Simulation summary

1. first transition state in the aqueous cleavage of the Si-P bond of SiH2(OH)-PH2 (a cluster model of phosphorus-doped silicon) by F⁻ with NH4⁺, 3 further explicit waters, etchant at 1 mol/L, its parts already together, associative path; at this point: Si-F forms: ωB97M-V/SMD//B3LYP-D4 Wiberg bond index (WBI) for the Si-P bond to the departing group 0.93, q_IAO(central Si) 1.02 e, IAO charge on the leaving P -0.19 e, forming-bond Si–F Wiberg index 0.18